According to r2SCAN+rVV10//rev-vdW-DF2, the reaction Al(C2H5)3* → Al(C2H5)2* + C2H5* on Al-terminated γ-TiAl(110) precovered with 6.6 I per nm² (supercell area of 1.37 nm²) (remark: the same calculation in rev-vdW-DF2 missed its lab check on clean surfaces' barriers; the surface itself rearranges; may include a further rebuilding of the surface; only an estimate, as no saddle converged; the slab's lower magnetic state isn't used) has a forward barrier Ea,fwd, referenced to the adsorbed reactant of 1.49 eV and a transition-state level on the energy profile, with the gas-phase reactant as zero of 0.72 eV.
At the harmonic transition-state theory on r2SCAN+rVV10//rev-vdW-DF2 level, PF dissociation (PF* → F* + P*) on NiSi(010), Ni/Si-terminated, b < a < c (remark: the same calculation in rev-vdW-DF2 missed its lab check on barriers) shows a log10 of the forward rate coefficient in s⁻¹ at 200 °C of 3.3, a log10 of the forward rate coefficient in s⁻¹ at 300 °C of 4.9, a log10 of the forward rate coefficient in s⁻¹ at 400 °C of 6.1 and a base-10 logarithm of the per-site reverse rate constant in s⁻¹ at 300 °C and unit coverages of -8.3.
According to rev-vdW-DF2, the Si3H8* → SiH3SiH2SiH2* + H* step on Si-terminated NbSi2(10-12) at a CH3 precoverage of 7.8 nm⁻² (supercell area of 1.53 nm²) (remark: this method missed its lab check on clean surfaces' barriers; the surface itself rearranges; an adsorbed state may be short-lived; may include a further rebuilding of the surface; getting through the layer probably has a higher barrier; the top lies below the separated reactants or products) has an Ea of the reverse step, with the products adsorbed apart as the reference of 0.29 eV.
According to ωB97X-D3(BJ), the gas-phase ligand exchange Rh(EtCp)(chd) + AlCl3 → Rh(chd)Cl + Al(EtCp)Cl2 (chd: 1,3-cyclohexadiene) has a d(Rh–Cl) of the new bond in the first product of 2.25 Å, a Mayer's bond order for the new rhodium-chlorine bond in the first-listed product of 0.84, a net atomic charge of Rh in the first product by Hirshfeld partitioning of 0.31 e, a r(Al–C) for the bond formed in the second product of 2.18 Å, a Mayer bond order (MBO) of the newly formed Al–C bond in the second product of 2.16 and an Al Hirshfeld charge (product 2) of 0.45 e.
According to LAK on r2SCAN geometries, an O atom (bonded to 3 In at 2.10 to 2.22 Å) in amorphous 3:2:1 indium-gallium-zinc oxide (quenched, defect-free, sample ID 8) (remark: such values missed their lab check; a learned potential made the glass) has a ¹⁷O NMR quadrupolar coupling parameter C_Q of -4.54 MHz.
According to r2SCAN on HSE06 geometries, substitutional Nb on the Ga site (NbGa) in beta-Ga2O3 (C2/m) (charge +1, spin 1/2, on the Ga site with 6 O at a mean 2.00 Å, about Cs symmetry, nucleus: O with 2 Ga at 1.88 Å and 1 Nb at 1.97 Å, 1.97 Å from the atom with the most spin) (remark: in a test radical the isotropic part was over 25% off the all-electron value) has a ¹⁷O Fermi contact term of 2.97 MHz and an anisotropic ¹⁷O hyperfine coupling constant b (A∥ = a + 2b) of 1.12 MHz.
At the PBEsol on HSE06 geometries level, substitutional Ga on the Zr site paired with substitutional Cl on the O site (GaZr–ClO) in m-ZrO2 (charge -1, spin 1/2, on the O site with 3 Zr at a mean 2.09 Å, about C1 symmetry, nucleus: Ga with 5 O at 1.90 to 2.11 Å and 1 Cl at 2.34 Å, part of the defect, 4.63 Å from the atom with the most spin) (remark: this charge is never the stable one; the sign means little, as η is near 1) shows a ⁶⁹Ga nuclear quadrupole coupling eQV_zz/h of -14.1 MHz.
At the r²SCAN level, an In atom (bonded to 6 O; 2.65 Å from the defect) at interstitial H (charge +1; as a hydroxyl; nearest metals Ga at 2.5 Å, In at 2.7 Å, In at 2.7 Å, Ga at 2.8 Å and In at 3.1 Å) in amorphous In-Ga oxide (In:Ga = 1:1) (remark: not checked against measurements; a learned potential made the glass; without the cell's charged background, about 0.2 eV higher per unit of positive charge; with the core hole its sign may differ) shows an initial-state In 1s core-level binding energy shift relative to the In average in the defect-free film of -0.26 eV and a change in the atom's initial-state In 1s binding energy on introducing the defect of -0.08 eV.